{"formula": "Si(001) + 2 B + 1 Si + 3 H (structure 212733)", "xc": "r2SCAN", "net change in energy since the start [eV]": -1.08}
{"formula": "Nd4SrS5F4", "sg": "P4/nmm", "xc": "r2SCAN", "volumetric mass density [g/cm³]": 5.53, "energy above the convex hull of competing phases [meV/atom]": 43}
{"formula": "As on Ge(111) at +2.5% strain", "xc": "Our DFT code (LDA)", "grafting energy [eV per site]": 0.210, "ionization energy I [eV]": 5.27, "electron affinity χs [eV]": 5.27}
{"formula": "HgPt2Sc2", "sg": "P4mm", "xc": "r2SCAN", "volumetric mass density [g/cm³]": 11.94, "energy above the convex hull of competing phases [meV/atom]": 49, "cohesive energy Ec [eV/atom]": 4.98, "DOS at EF [per eV per atom]": 0.46}
{"formula": "GaSb with 10% GaAs, doped with 10^19.3 cm⁻³ Be, grown at 480 °C with anion share 0.7", "xc": "Our DFT code (r2SCAN)", "remark": "an upper limit", "log10(compensating charge concentration [cm^-3])": 12}
{"formula": "CaRuSiH", "sg": "P4/nmm", "case": "(103) surface", "xc": "r2SCAN+rVV10", "E_vac − EF [eV]": 4.20}
{"formula": "AlRu2Y2", "sg": "Cmce", "xc": "r2SCAN", "formation energy per atom [eV/atom]": -0.49}
{"formula": "Al6Re", "sg": "Cmcm", "xc": "r2SCAN", "volumetric mass density [g/cm³]": 5.15, "energy above the convex hull of competing phases [meV/atom]": 15, "cohesive energy Ec [eV/atom]": 4.37, "DOS at EF [per eV per atom]": 0.20, "measured": "density 5.1 g/cm³ (X-ray)"}
{"formula": "pyrochlore Mn2Tl2O7", "case": "neutral vacant O site, O-rich conditions", "xc": "r2SCAN+U", "energy of formation [eV]": 1.74}
{"formula": "BaCaSb", "sg": "I4/mmm", "xc": "PBE", "volumetric mass density [g/cm³]": 4.36, "energy above the convex hull of competing phases [meV/atom]": -58, "cohesive energy Ec [eV/atom]": 3.12, "DOS at EF [per eV per atom]": 0.27}
{"formula": "HF in the presence of trifluoroacetic acid (TFA) at 135 °C and 20000 Pa", "xc": "B3LYP-D3(BJ)", "remark": "the pressure is the additive's, beside 1,000 Pa of HF", "E_saddle (helper, nitride) [eV]": -0.46}
{"formula": "10-µm 4H-BP drift region doped at 1×10^16 cm^-3", "xc": "VASP (mBJ)", "VBD [V]": 462, "field for an electron ionization rate of 10⁴ cm⁻¹ [MV/cm]": 1.34}
{"formula": "AlIn3P2As2 on Ga3InAs4 at −0.5% strain, anion first", "xc": "PBEsol", "absolute strain in the barrier layer [%]": 2.42}
{"formula": "MgTe with 17% ZnTe, doped with 10^15.8 cm⁻³ N, grown at 700 °C with anion share 0.7 and 10^0 bar of hydrogen, annealed at 600 °C", "xc": "VASP (PBEsol)", "log₁₀ of the free-hole density nh in cm⁻³": 15.73, "chemical-potential supersaturation [eV]": -0.170}
{"formula": "WSe2–WS2 alloy (30% WS2) doped with Nb to 10^19.7 cm⁻³ and grown at 950 °C at anion share 0.7", "xc": "VASP (PBEsol with hybrid band edges)", "remark": "in holes, at the solubility limit", "log10 of the doping limit in cm⁻³": 20.61}
{"formula": "caesium magnesium fluoride (CsMgF3)", "sg": "Pm-3m", "xc": "GW (G₀W₀@r2SCAN)", "calculated energy band gap [eV]": 11.41}